CsAgSn2O3 (#5)
functional: TM
m_e*: 0.66 mₑ

Cd2PbZnSe4 (#121)
functional: PBEsol+U
m_e*: 0.29 mₑ

YInGaAlP4 (#6)
functional: r²SCAN
remark: doubtful
m_e*: 0.20 mₑ

NaYSSe (#160)
functional: LDA
m_e*: 0.48 mₑ

Ba2Sb2O2Te3 (#12)
functional: LDA
m_e*: 0.23 mₑ

Mg3Zn2Se2Te3 (R3m)
functional: GGA-PBEsol
m_e*: 0.15 mₑ

Cs6OS2 (#164)
functional: r²SCAN
m_e*: 0.44 mₑ

CsLiSO4 (F-43m)
functional: GGA-PBEsol
m_e*: 0.58 mₑ

Ca3SrNb2O9 (P-3m1)
functional: r²SCAN
m_e*: 0.74 mₑ

Rb3KH4 (#65)
functional: AM05
remark: doubtful
m_e*: 0.50 mₑ

Be2CdZnTe4 (#156)
functional: LDA
m_e*: 0.12 mₑ

K2VMnF6 (#225)
functional: GGA-PBEsol
m_e*: 0.53 mₑ

LiAgIn2Se2S2 (#5)
functional: HLE17
m_e*: 0.27 mₑ

NaBiF4 (sodium bismuth fluoride) (#123)
functional: GGA-PBEsol
m_e*: 0.50 mₑ

CsKRb3F5 (#8)
functional: r²SCAN
m_e*: 0.47 mₑ

Pb3Mg2S3Se2 (#160)
functional: GGA-PBEsol
m_e*: 0.27 mₑ